formula & space group & theory & refractive index & birefringence & experimental value \\
\hline
Na3PO4 & Pmn21 & r2SCAN, of the electrons alone, at long wavelengths & 1.473 & 0.004 & Na3PO4 (P-421c): refractive index = 1.508 (at 589 nm, greatest principal value) \\
monoclinic Be$_{2}$VO$_{3}$F$_{3}$ & C2, #5 & r2SCAN, of the electrons alone, at long wavelengths & 1.628 & 0.138 & - \\
orthorhombic sodium copper arsenide Na$_{2}$CuAs & Cmcm, #63 & r2SCAN, of the electrons alone, at long wavelengths & 3.050 & 1.073 & - \\
trigonal SrAl$_{2}$Si$_{2}$O$_{8}$ & P$\bar{3}$, #147 & r2SCAN, of the electrons alone, at long wavelengths & 1.573 & 0.007 & SrAl2Si2O8 (phase not stated): refractive index = 1.586 (at 589 nm, greatest principal value) \\
orthorhombic BeB$_{2}$C$_{2}$ & Pmc2$_{1}$, #26 & r2SCAN, of the electrons alone, at long wavelengths & 2.750 & 0.688 & - \\
triclinic ordered Sn$_{0.5}$Si$_{0.5}$F$_{3}$ & P1, #1 & PBEsol, of the electrons alone, at long wavelengths & 1.604 & 0.055 & - \\
Cs$_3$GaO$_6$W & P$\bar{1}$ & r2SCAN, of the electrons alone, at long wavelengths & 1.604 & 0.035 & - \\
BaCeO3 & Pnma & r2SCAN, of the electrons alone, at long wavelengths & 2.220 & 0.019 & - \\
orthorhombic strontium magnesium fluoride SrMgF$_{4}$ & Cmcm, #63 & r2SCAN, of the electrons alone, at long wavelengths & 1.444 & 0.026 & - \\
monoclinic potassium zirconium fluoride K$_{2}$ZrF$_{6}$ & C2/c, #15 & r2SCAN, of the electrons alone, at long wavelengths & 1.500 & 0.031 & refractive index = 1.466 (monoclinic, at 589 nm) \\
monoclinic ordered Hf$_{0.5}$Ti$_{0.5}$O$_{2}$ & P2/c, #13 & r2SCAN, of the electrons alone, at long wavelengths & 2.321 & 0.137 & Hf0.5Ti0.5O2 (orthorhombic, Pbcn): refractive index = 2.08 (film, at 550 nm, as deposited, XPS Hf:Ti 0.48:0.52) \\
tetragonal Ga$_{6}$Ge$_{2}$SiS$_{3}$ & I$\bar{4}$2d, #122 & r2SCAN, of the electrons alone, at long wavelengths & 3.287 & 0.145 & - \\
orthorhombic cesium copper bromide CsCu$_{2}$Br$_{3}$ & Cmcm, #63 & r2SCAN, of the electrons alone & 1.874 & 0.089 & - \\
monoclinic lutetium aluminum fluoride LuAlF$_{6}$ & P2$_{1}$/m, #11 & r2SCAN, of the electrons alone, at long wavelengths & 1.515 & 0.026 & - \\
tetragonal potassium magnesium arsenide KMgAs & P4/nmm, #129 & r2SCAN, of the electrons alone & 2.424 & 0.269 & - \\
tetragonal KTaO$_{2}$Cl$_{2}$ & P4/mmm, #123 & r2SCAN, of the electrons alone, at long wavelengths & 1.939 & 0.164 & - \\